Computed values

Compound; Functional; ΔHf [eV atom⁻¹]
shandite Co₃InS₂Sn; GGA-PBE; -0.36